When the (100) surface of In4GaP3As2 (Imm2) (6.2 Å film) is calculated with GGA-PBEsol, the surface energy per unit area is 0.7 J m⁻².
We ran MS1 on chromium(311) (#229) (slab thickness = 4.7 Å) (remark: doubtful: it includes the strain energy of another functional's geometry) and found that its surface energy per unit area is 3.0 J m⁻². Measurements on Cr (bcc, Im-3m) find a mean surface energy of 2.2 J/m².
We ran MACE-MPA-0 (machine-learned potential) on the (010) surface of Ca3Zn (Pnma) (14.9 Å film) and found that its surface energy per unit area is 0.5 J m⁻².
We ran TM on the (010) surface of ZrWMoN2 (Cc) (10.4 Å film) (remark: doubtful: it includes the strain energy of another functional's geometry) and found that its surface energy per unit area is 2.8 J m⁻².
When the (001) surface of MgPb6S7 (C2/m) (9.1 Å film) is calculated with MS0 (remark: doubtful: it includes the strain energy of another functional's geometry), the surface energy per unit area is 0.2 J m⁻².
We ran PET-OMat-S (machine-learned potential) on FeIrGa(10-10) (#189) (slab thickness = 10.3 Å) and found that its surface energy per unit area is 1.7 J m⁻².
We ran r2SCAN+rVV10 on the (100) surface of MoCr4 (I4/m) (6.5 Å film) and found that its surface energy per unit area is 3.8 J m⁻².
We ran r2SCAN+D3(BJ) on LiBi3O4At2(110) (#38) (slab thickness = 7.9 Å) and found that its surface energy per unit area is 0.6 J m⁻².